[revPBE] MgSiO3 (C2/m), (001) surface, 16.5 Å film: electron affinity = 2.91 eV
[rVV10] orthorhombic ordered W0.25Mo0.75Te2 (Imm2), neutral W antisite on the Mo site (W_Mo) (site 2 of 2), supercell size: 24 atoms: calculated widest DOS gap near the Fermi level EF = 0.723 eV, calculated occupied-unoccupied gap = 0.723 eV
[r²SCAN] monoclinic Ta3Nb4VC2N6 (Cm): density = 10.40 g/cc, average distance from each atom to its closest neighbor = 2.183 Å, cell length a = 16.34 Å, lattice parameter b = 2.952 Å, unit cell dimension c = 7.643 Å, β (conventional cell) = 111.6 deg
[PBEsol] HfO2, (010) film, about 8 Å thick: valence band maximum below the vacuum level = 3.72 eV
[PBEsol] WMoAl10 (P312), Si substituting for Al (site 2 of 5), 1 in 30: ΔE_sub = 0.38 eV
[PBE0@PBE] cubic H4NBr (P-43m), (1 1 0) surface plane, t_film = 5.6 Å: valence band maximum below the vacuum level = 6.95 eV
[rev-vdW-DF2] hexagonal WMoSe2Te2 (P-6m2), neutral missing W atom (v_W), 24 atoms per supercell, pure elements as reference: defect formation enthalpy ΔHf = 4.37 eV
[PBEsol] WMoSi4, (100) film, about 8 Å thick ({001} on the underlying tetragonal axes): work function φ = 4.52 eV